DFT results

[harmonic transition-state theory on RPBE//rev-vdW-DF2] reaction Ru(dmbd)(CO)3* → Ru(CO)3* + dmbd* on Ru(0001) precovered with 3.8 NH per nm², 1.59 nm² cell, dmbd: 2,3-dimethylbutadiene (remark: a lower path may have been missed; only an estimate, as no saddle converged; may be too fast, as any rise to the separated fragments isn't counted): lg(k_fwd/s⁻¹) at 200 °C = -5.0, lg(k_fwd/s⁻¹) at 300 °C = -1.8, lg(k_fwd/s⁻¹) at 400 °C = 0.5, decadic logarithm of the reactive sticking coefficient at 300 °C in the absence of blocking by the layer = -21.6
[r2SCAN+rVV10] free-standing (100) slab of monoclinic (P21/c) ZrO2 with 6 cation layers, surface oxygen replaced by fluorine (2 F per O), 2 O exchanged per side per 28 Å² (remark: not checked against measurements): mean cation–F bond length for 2-coordinate F at the surface = 2.15 angstrom, average Bader charge on surface F atoms bonded to 2 cations = -0.75 e, mean cation–O bond length for 4-coordinate O at the surface = 2.21 angstrom, average Bader charge on surface O atoms bonded to 4 cations = -1.35 e
[r2SCAN-D4//ωB97X-D3(BJ)] gas-phase DEA reaction TaHCl2 + e⁻ → TaHCl + Cl⁻ (remark: not checked against measurements; a ground state's spin is unsure): thermochemical onset at 0 K = 1.76 eV
[r2SCAN on HSE06 geometries] 4H-SiC, O–H defect pair (O_C–H_i), 4H polytype, charge 0, spin 1/2, on the quasi-cubic site of C, about C1 symmetry, nucleus: H with 2 Si at 1.55 to 1.74 Å, part of the defect, 1.74 Å from the atom with the most spin (remark: this charge is never the stable one): isotropic hyperfine constant a of the ¹H nucleus = -66.8 MHz, ¹H anisotropic hyperfine constant b (A∥ = a + 2b) = 18.4 MHz, spin-up minus spin-down electron count in the atom's Voronoi cell = 0.083 electrons